According to DFT (LDA), the (11-20) surface of RuIr in R-3m (4.0 Å film) has a DOS within ~0.2 eV of E_F of 1.148 states/eV per atom.
According to DFT (LDA), the (010) surface of FeB-type YPt in Pnma (9.0 Å film) has a DOS within ~0.2 eV of E_F of 0.600 states/eV per atom.